Relaxed structures from a DFT study of these cases:
- the reaction Cu* + Cl* + Hdmae(g) → Cu(dmae)* + HCl(g) (dmae = 2-dimethylaminoethoxide) at a top Cu atom (originally bonded to 4 Cl) on CuCl2(001)
- the reaction Cu(dmae)* + Cl* → Cu vacancy + CuCl(dmae)(g) (dmae = 2-dimethylaminoethoxide) at a top Cu atom (originally bonded to 4 Cl) on CuCl2(001)
- the reaction Cu* + 2 Cl* → Cu vacancy + CuCl2(g) at a top Cu atom (originally bonded to 4 Cl) on CuCl2(001)
- the reaction Cu* + 2 Cl* + Hdmae(g) → Cu vacancy + CuCl(dmae)(g) + HCl(g) (dmae = 2-dimethylaminoethoxide) at a top Cu atom (originally bonded to 4 Cl) on CuCl2(001)
- the etch reaction CuCl2(s) + Hdmae(g) → CuCl(dmae)(g) + HCl(g) (dmae = 2-dimethylaminoethoxide) of bulk CuCl2 (C2/m)
- a top Cu atom (originally bonded to 4 Cl) carrying 1 dmae (the surface has 1 Cl fewer; dmae = 2-dimethylaminoethoxide) on CuCl2(001)

They can include metastable forms and reference structures, such as a clean host or a free molecule. Learned potentials proposed many of the starting structures, and made any amorphous part.

A molecule (C4ClCuH10NO, net moment 1 μB), relaxed in r2SCAN+rVV10:
18
C4ClCuH10NO
Cu -1.585 0.296 1.064
Cl -2.712 -1.262 1.898
O -1.062 1.986 0.699
C 0.158 2.053 0.029
C 0.3 0.827 -0.858
N -0.06 -0.37 -0.046
C -0.425 -1.515 -0.89
C 1.018 -0.748 0.883
H 0.2 2.954 -0.599
H 1.008 2.12 0.728
H 1.301 0.702 -1.291
H -0.432 0.886 -1.666
H 0.428 -1.816 -1.509
H -1.258 -1.238 -1.534
H -0.731 -2.343 -0.254
H 0.672 -1.569 1.509
H 1.905 -1.063 0.322
H 1.276 0.099 1.515
